When Ag₃NbSe₄ in #215 is calculated with PBEsol, the formation enthalpy is -0.38 eV atom⁻¹.

We ran r2SCAN on RbCd4P2As in R-3m and found that its formation enthalpy is -0.32 eV atom⁻¹.

We ran r2SCAN on Co₆HfSn₃Zr₂ in #71 and found that its formation enthalpy is -0.41 eV atom⁻¹.

We ran HSE06 on Ta2TiWSi4 in Pmm2 and found that its formation enthalpy is -0.28 eV atom⁻¹.

When BaGa₂ in #141 is calculated with PET-MAD-S 1.6 (machine-learned potential), the formation enthalpy is -0.54 eV atom⁻¹.

When CdF₆RbSb in #149 is calculated with PBEsol, the formation enthalpy is -2.35 eV atom⁻¹.

We ran BEEF-vdW on Ag₂CaCu₂Si₄Sr in #21 and found that its formation enthalpy is -0.26 eV atom⁻¹.

We ran HSE06 on CuMn₄Pd₃ in #123 (remark: not the ground state) and found that its formation enthalpy is -0.51 eV atom⁻¹.